Relaxed structures from a DFT study of an ordered monolayer of the carboxylic acid C5H10O2 (R-COOH → RCOO* + H*, R = butyl, H* on a surface anion) on bare monoclinic ZrO2(-111)

They can include metastable forms, forms that only their symmetry keeps from distorting, and reference structures, such as a clean host or a free molecule. Many lattices were held, and may come from another functional. Learned potentials proposed many of the starting structures, and made any amorphous part.

A slab (10 C, 20 H, 28 O and 12 Zr atoms), relaxed in rev-vdW-DF2 with the first 12 atoms held:
70
Lattice="6.3199 3.705 0 -5.6504 3.705 0 0 0 36" pbc="T T F"
O -3.968 3.232 1
O 5.032 4.147 1.446
O -1.214 4.237 1.537
Zr -2.443 2.347 1.899
O 2.582 4.364 1.926
O 1.8 2.027 2.142
Zr 3.832 2.599 2.155
Zr 0.589 0.353 2.428
Zr 0.657 3.833 2.431
O 0.226 5.848 2.948
O -0.562 2.257 3.149
O -3.377 3.098 3.498
O 3.764 2.958 4.138
O 1.044 3.9 4.528
O 0.255 0.318 4.753
Zr -0.11 5.778 5.069
Zr -0.267 2.307 5.337
O -1.397 4.166 5.252
Zr -3.36 3.562 5.512
O -2.226 1.726 5.577
Zr 2.815 3.858 5.774
O 1.816 1.874 6.118
O 1.648 5.688 6.298
O 4.535 2.942 6.645
O -0.275 2.714 7.4
O -3.011 3.546 7.741
O 2.516 3.823 7.913
Zr 1.48 1.767 8.25
O 0.194 0.181 8.409
Zr 1.965 5.779 8.507
Zr 4.522 3.253 8.687
O 0.037 5.169 8.658
Zr -1.237 3.637 9.022
O -2.382 5.447 9.311
O -2.332 1.607 9.461
O 0.529 2.665 9.852
H -2.322 1.631 10.444
O 1.724 6.182 10.623
H 0.671 2.903 10.828
O 5.265 3.27 10.807
O -1.608 3.612 11.16
C 0.759 6.714 11.291
O 0.334 3.465 12.309
C -0.9 3.688 12.252
H -4.455 4.11 12.685
C 1.058 7.06 12.724
H -1.182 1.087 13.088
H -2.261 4.979 13.247
H 1.508 6.159 13.182
H 4.712 3.143 13.54
C -1.694 4.059 13.489
H -2.464 3.275 13.614
C 5.539 3.874 13.551
H -0.131 5.012 14.641
C -0.893 4.225 14.773
C -0.358 0.463 14.992
H 0.413 1.255 14.984
H -0.327 3.302 14.979
H -2.072 1.73 15.449
H 0.805 6.979 15.42
H -2.346 5.496 15.749
C 4.79 4.579 15.881
H 4.066 3.757 15.988
C -1.789 4.566 15.966
H -2.56 3.782 16.083
H -1.197 1.163 16.891
H -0.244 5.504 17.19
C -1.007 4.712 17.27
H -0.484 3.774 17.519
H -1.665 4.965 18.115
